{"formula": "gas-phase reaction Zr(OtBu)4 + HF → ZrF(OtBu)3 + tBuOH", "xc": "r²SCAN-D4//PBE0-D3(BJ)", "remark": "not checked against measurements; the saddle lies below the separated products; the reactants first form a complex; the barrier from the reactants' complex may be much higher", "enthalpy of activation, ΔH‡, at T = 298 K for a single step, with separated reactants as the zero of enthalpy [kJ mol⁻¹]": -57.6}
{"formula": "indium gallium zinc oxide", "sg": "P2/m", "case": "V(In) center, with its cations ordered, in its lowest form at each charge", "xc": "DD-r²SCAN", "remark": "a doubtful state; not checked against measurements", "relaxation volume in charge state 0 [Å3]": 6.3}
{"formula": "moly disilicide", "sg": "I4/mmm", "case": "[100](010) slip, between atomic planes 1.60 Å apart", "xc": "DFT-r2SCAN", "remark": "not checked against measurements", "unstable stacking-fault energy, relaxed only along the normal [mJ/m²]": 2275, "normalized displacement at the GSFE curve maximum, with atoms relaxed only normal to the fault plane": 0.5, "maximum restoring stress, relaxation along the plane normal only [GPa]": 23.72}
{"formula": "amorphous In-Ga mixed oxide with a molar In-to-Ga ratio of 1:5", "case": "In atom (bonded to 5 O; 2.95 Å from the defect) at an O vacancy holding two H (charge 0; as two H on metals; the missing O was bonded to 3 Ga; nearest metals Ga at 2.0 Å, Ga at 2.0 Å, Ga at 2.5 Å, Ga at 3.2 Å and Ga at 3.6 Å)", "xc": "LAK on r²SCAN geometries", "remark": "such values missed their lab check, which had only other elements; a learned potential made the glass", "¹¹⁵In C_Q [MHz]": 250}